hydroxylated monoclinic HfO2(-111), with 2.3 terminal OH and 2.3 bridging OH per nm², surface Hf atom (bonded to 6 O, and to O of the adsorbate; 1.6 Å below the adsorbate-free surface's top heavy atom) beside the adsorbed product of the step O-Zr(C5H5)(NMe2)2* + H2O → O-Zr(C5H5)(NMe2)(OH)* + HNMe2 (earlier: ZrCp(NMe2)3 binds at O-H and loses NMe2 as HNMe2), coverage 0.76 per nm² by r2SCAN ΔSCF on r2SCAN+rVV10 geometries (remark: its lab check passed, but had no case like this; its calibration, in a metal, may not carry over; the product may have lower forms; less sure for a transition metal in a compound) -> binding energy E_b of the hafnium 4f7/2 level with respect to the vacuum level of the surface without adsorbates (calibrated to one measured line) 21.49 eV